Simulation summary

According to RPBE//r2SCAN+rVV10, the reaction O-WF5* + NH3 → O-WF4(NH2)* + HF (co-reactant's ligand exchange; following O-H* + WF6 → O-WF5* + HF; the grafted W is bonded to one O of the surface) on α-cristobalite SiO2(101) with 4.9 single silanols per nm² (1.63 nm² cell) (remark: r2SCAN+rVV10 missed its lab check on barriers; a higher saddle may lie on the way; a lower path may exist; other bonds change too) has an overall barrier (largest rise from any state to a later one, desorption included) of 0.89 eV.